r²SCAN+rVV10 gives AlEt3 adsorbed on bare monoclinic HfO2(001) (coverage 0.95 per nm², intact) (remark: the surface is metastable, as it has a lower form; at best metastable, as a reacted form is lower in r2SCAN+rVV10) a shortest C_ads–Hf_surf bond distance of 2.48 Å, a shortest H_ads–Hf_surf bond distance of 2.32 Å, a shortest Al_ads–O_surf bond distance of 1.79 Å, a largest change in Al-C bond length on adsorption of 0.146 Å and a largest change in C-H bond length on adsorption of 0.024 Å.